Relaxed structures from a DFT study of these cases:
- rutile TiO2 with 4 Zn for Ti and 8 Sb for Ti in 12 formula units; lowest arrangement found, stress-free
- anatase TiO2 with 4 Zn for Ti and 8 Sb for Ti in 12 formula units; lowest arrangement found, stress-free
- α-PbO2-type TiO2 with 4 Zn for Ti and 8 Sb for Ti in 12 formula units; lowest arrangement found, stress-free

They can include metastable forms, forms that only their symmetry keeps from distorting, and reference structures, such as a clean host or a free molecule. Many lattices were held, and may come from another functional. Learned potentials proposed many of the starting structures, and made any amorphous part.

A crystal, started in the rutile structure (ZnSb2O6), relaxed in PBEsol with the lattice free:
{"group": "P4_2/mnm", "cell": {"a": 4.695, "c": 9.336}, "sites": [["O", "4f", 0.19, 0.81, 0.5], ["O", "8j", 0.198, 0.802, 0.1719], ["Sb", "4e", 0, 0, 0.3323], ["Zn", "2a", 0, 0, 0]]}

A crystal, started in the rutile structure (ZnSb2O6), relaxed in r2SCAN+rVV10 with the lattice free:
{"group": "P4_2/mnm", "cell": {"a": 4.672, "c": 9.3}, "sites": [["O", "4f", 0.1895, 0.8105, 0.5], ["O", "8j", 0.1991, 0.8009, 0.1729], ["Sb", "4e", 0, 0, 0.3323], ["Zn", "2a", 0, 0, 0]]}

A crystal, started in the rutile structure (ZnSb2O6), relaxed in LDA with the lattice free:
{"group": "P4_2/mnm", "cell": {"a": 4.646, "c": 9.272}, "sites": [["O", "4f", 0.1909, 0.8091, 0.5], ["O", "8j", 0.1979, 0.8021, 0.1715], ["Sb", "4e", 0, 0, 0.3325], ["Zn", "2a", 0, 0, 0]]}

A crystal, started in the columbite structure (24 O, 8 Sb and 4 Zn atoms), loosely relaxed in PBEsol with the lattice free:
36
Lattice="4.7558 0.0043 -5.2045 4.6749 5.6904 -0.0795 4.5916 -5.6926 5.0576" pbc="T T T"
Sb 4.782 0.944 -3.887
Zn 7.057 3.799 -3.851
O 5.916 2.238 -3.1
O 5.743 -0.586 -2.989
O 8.332 0.561 -2.351
O 8.157 3.487 -2.258
O 8.118 -2.275 -2.239
O 3.568 0.667 -2.225
Sb 9.352 -0.943 -1.469
Sb 11.691 1.966 -1.461
Zn 7.032 1.94 -1.399
Sb 4.672 -0.977 -1.348
O 10.621 -2.205 -0.612
O 5.943 -2.273 -0.529
O 10.485 0.61 -0.543
O 5.889 3.443 -0.507
O 5.739 0.529 -0.442
O 1.125 0.668 -0.43
O 8.359 -0.624 0.211
O 13.002 -0.537 0.157
O 8.098 -3.501 0.268
O 3.591 -0.629 0.299
O 3.433 2.185 0.348
O 8.131 2.186 0.324
Zn 7.013 -1.825 1.147
Sb 9.282 0.937 1.14
Zn 2.308 -1.929 1.179
Sb 4.649 0.846 1.191
O 5.878 -3.5 2.096
O 5.703 -0.652 2.118
O 10.29 -0.558 2.066
O 5.873 2.142 2.079
O 8.031 -2.217 2.885
O 8.17 0.604 2.867
Sb 6.958 -3.679 3.747
Sb 9.323 -0.996 3.749

A crystal, started in the columbite structure (ZnSb2O6), loosely relaxed in PBEsol with the lattice free:
{"group": "P-1", "cell": {"a": 7.047, "b": 7.372, "c": 8.899, "alpha": 80.06, "beta": 85.57, "gamma": 63.94}, "sites": [["O", "2i", 0.0057, 0.6836, 0.9211], ["O", "2i", 0.0707, 0.0345, 0.3492], ["O", "2i", 0.0988, 0.6427, 0.476], ["O", "2i", 0.1499, 0.3459, 0.7598], ["O", "2i", 0.1789, 0.984, 0.8974], ["O", "2i", 0.2189, 0.6995, 0.1894], ["O", "2i", 0.2551, 0.2758, 0.3209], ["O", "2i", 0.3197, 0.6447, 0.745], ["O", "2i", 0.3337, 0.0195, 0.5888], ["O", "2i", 0.4173, 0.3762, 0.022], ["O", "2i", 0.4415, 0.9596, 0.1424], ["O", "2i", 0.4849, 0.6824, 0.4319], ["Sb", "2i", 0.0503, 0.643, 0.6989], ["Sb", "2i", 0.0519, 0.1511, 0.701], ["Sb", "2i", 0.278, 0.6855, 0.9685], ["Sb", "2i", 0.3943, 0.9635, 0.3543], ["Zn", "2i", 0.2913, 0.1904, 0.9791], ["Zn", "2i", 0.4002, 0.4685, 0.3654]]}

A crystal, started in the columbite structure (ZnSb2O6), relaxed in PBEsol with the lattice free:
{"group": "P-1", "cell": {"a": 6.823, "b": 7.361, "c": 9.052, "alpha": 81.66, "beta": 85.83, "gamma": 65.4}, "sites": [["O", "2i", 0.0035, 0.8067, 0.5809], ["O", "2i", 0.0677, 0.5483, 0.8449], ["O", "2i", 0.1007, 0.1407, 0.9803], ["O", "2i", 0.1529, 0.8524, 0.2662], ["O", "2i", 0.1708, 0.5099, 0.3981], ["O", "2i", 0.2235, 0.1988, 0.711], ["O", "2i", 0.2562, 0.8004, 0.8205], ["O", "2i", 0.3242, 0.5253, 0.0858], ["O", "2i", 0.3362, 0.145, 0.2436], ["O", "2i", 0.3981, 0.8785, 0.5145], ["O", "2i", 0.4359, 0.4678, 0.6364], ["O", "2i", 0.4978, 0.1676, 0.9365], ["Sb", "2i", 0.0495, 0.1524, 0.2047], ["Sb", "2i", 0.0627, 0.6346, 0.1945], ["Sb", "2i", 0.288, 0.6912, 0.4749], ["Sb", "2i", 0.3888, 0.9778, 0.865], ["Zn", "2i", 0.2877, 0.1932, 0.4831], ["Zn", "2i", 0.4005, 0.468, 0.8645]]}

A crystal, started in the columbite structure (ZnSb2O6), loosely relaxed in r2SCAN+rVV10 with the lattice free:
{"group": "P-1", "cell": {"a": 6.804, "b": 7.326, "c": 9.006, "alpha": 81.61, "beta": 85.82, "gamma": 65.37}, "sites": [["O", "2i", 0.0055, 0.8061, 0.5815], ["O", "2i", 0.0662, 0.5486, 0.8443], ["O", "2i", 0.1014, 0.1408, 0.9809], ["O", "2i", 0.1518, 0.8531, 0.266], ["O", "2i", 0.1708, 0.5102, 0.3977], ["O", "2i", 0.2235, 0.1983, 0.7114], ["O", "2i", 0.2548, 0.8021, 0.8215], ["O", "2i", 0.3224, 0.5259, 0.0864], ["O", "2i", 0.3362, 0.1434, 0.2429], ["O", "2i", 0.3966, 0.878, 0.5146], ["O", "2i", 0.4365, 0.4678, 0.6362], ["O", "2i", 0.497, 0.1674, 0.9369], ["Sb", "2i", 0.0492, 0.1527, 0.2047], ["Sb", "2i", 0.0615, 0.6354, 0.1945], ["Sb", "2i", 0.2875, 0.691, 0.4746], ["Sb", "2i", 0.3892, 0.9774, 0.8648], ["Zn", "2i", 0.2881, 0.1936, 0.483], ["Zn", "2i", 0.4006, 0.4682, 0.8648]]}

A crystal, started in the columbite structure (ZnSb2O6), loosely relaxed in LDA with the lattice free:
{"group": "P-1", "cell": {"a": 6.78, "b": 7.285, "c": 8.946, "alpha": 81.53, "beta": 85.77, "gamma": 65.31}, "sites": [["O", "2i", 0.0031, 0.8073, 0.5805], ["O", "2i", 0.0689, 0.5478, 0.8456], ["O", "2i", 0.1011, 0.14, 0.9798], ["O", "2i", 0.1529, 0.8515, 0.266], ["O", "2i", 0.1724, 0.5074, 0.3993], ["O", "2i", 0.2227, 0.1994, 0.7093], ["O", "2i", 0.2567, 0.7995, 0.8203], ["O", "2i", 0.325, 0.5243, 0.0854], ["O", "2i", 0.3347, 0.1461, 0.244], ["O", "2i", 0.3979, 0.8796, 0.5148], ["O", "2i", 0.4368, 0.4671, 0.6375], ["O", "2i", 0.4977, 0.1678, 0.9357], ["Sb", "2i", 0.0491, 0.1521, 0.2043], ["Sb", "2i", 0.0629, 0.6331, 0.1949], ["Sb", "2i", 0.2876, 0.6917, 0.4753], ["Sb", "2i", 0.3897, 0.977, 0.8637], ["Zn", "2i", 0.2878, 0.194, 0.4829], ["Zn", "2i", 0.4013, 0.4674, 0.8648]]}
